Simulation summary

formula; symmetry; system; theory; remark; result
Ba₂Bi₂O₅; P2₁/c; F on the O site, site 4e at 0.31 0.73 0.96; DFT-HSE06; -; "ZPL position for hole capture by a center of charge 0 2.09 eV; reorganization energy for hole capture by the q = 0 defect 0.93 eV; ⟨ħω⟩ (h⁺ capture, initial q = 0) 42 meV; HR factor S, lower limit (h⁺ capture, charge state 0) 22.0; classical activation barrier to radiationless hole capture at a centre of charge 0 0.36 eV; photoluminescence peak energy for radiative recombination of a valence-band hole with the defect in charge state 0 1.16 eV"
rutile TiO2; P42/mnm; Fe on Ti's site; r²SCAN with HSE06 band edges; further charges may be stable; "E_ZPL (electron capture, initial charge 0) 2.26 eV; reorganisation energy λ for electron capture by a centre of charge 0 1.14 eV; average phonon energy for electron capture in charge state 0 74 meV; HR factor S, lower limit (e⁻ capture, charge state 0) 15.3; classical barrier for nonradiative electron capture in the 0 charge state 0.28 eV; emission maximum assuming radiative electron capture by a center of charge 0 1.13 eV"
DyCoC (100); P4₂/mmc; Co₂C termination above Dy₂C and, on the other side, Dy₂C termination above Co₂C; DFT-r2SCAN; -; "avg. surface energy γ_s 2.18 J/m2; mean tensile surface stress τ (in-plane average) 1.1 N/m"
SrWO₄; P4/nbm; C on the O site; r²SCAN with HSE06 band edges; -; emission FWHM at 300 K for electron capture in charge state +1 0.69 eV
Cs3Tb2DyS6; C2/m; Cs vacancy, site 4g at 0 0.33 0; DD-RSH-CAM; "further charges may be stable; 4f levels left out"; "ε(-/0) − E_v 0.44 eV; E_c − ε(-/0) 3.25 eV"
2H-YCuO₂; P6₃/mmc; Y vacancy; r²SCAN with HSE06 band edges; further charges may be stable; "E_ZPL (electron capture, initial charge -2) 2.35 eV; reorganisation energy λ for electron capture by a centre of charge -2 0.56 eV; average phonon energy for electron capture in charge state -2 60 meV; HR factor S, lower limit (e⁻ capture, charge state -2) 9.3; classical barrier for nonradiative electron capture in the -2 charge state 1.42 eV; emission maximum assuming radiative electron capture by a center of charge -2 1.79 eV"
YIr₃Ga₂ (11-21); P6/mmm; Ir termination above YIr₂Ga₂; DFT-r2SCAN; -; vacuum work function 4.75 eV
CsBa₂Ta₃O₁₀; P4/mmm; H interstitial, in the growth that favours it most; r²SCAN with HSE06 band edges; -; "formation energy in the +1 charge state with the Fermi level at the valence band maximum -2.20 eV; formation energy in the 0 charge state with the Fermi level at the valence band maximum 1.17 eV"
BaGa2Se4; Cccm; Se on Ga's site; DD-RSH-CAM; -; "ε(2-/-) − E_v 2.69 eV; E_c − ε(2-/-) 0.75 eV; ε(3-/2-) − E_v 2.96 eV; E_c − ε(3-/2-) 0.49 eV"
Sc₃Te (021); Cmcm; Sc termination above ScTe; DFT-r2SCAN; -; mean tensile surface stress (τ_11 + τ_22)/2 0.8 N/m
CdZnO2; Pna21; interstitial O; r²SCAN with HSE06 band edges; -; "ε(0/+) − E_v 0.76 eV; E_c − ε(0/+) 0.84 eV"
stibnite Sb₂S₃; -; H interstitial; DFT-HSE06; -; "ε(-/+) − E_v 1.37 eV; E_c − ε(-/+) 0.46 eV"
Cd₀.₈₇₅Mg₀.₁₂₅GeAs₂; I-42d; statistically disordered mixed crystal; r²SCAN+rVV10; -; enthalpy of formation -0.16 eV atom⁻¹
ZnVP₂O₇ (110); P2₁/c; O termination above O and ZnVO₅, from the bulk band edges; DFT-HSE06; -; electron affinity 1.83 eV
LaAuIn; P-62m; (10-10) surface, ending in La over Au; DFT-r2SCAN; -; mean tensile surface stress (τ_11 + τ_22)/2 0.9 N/m
2H-MoS₂; -; Zn on the Mo site; DFT-HSE06; further charges may be stable; "ε(-/0) − E_v 0.28 eV; E_c − ε(-/0) 1.18 eV; ε(2-/-) − E_v 1.15 eV; E_c − ε(2-/-) 0.30 eV"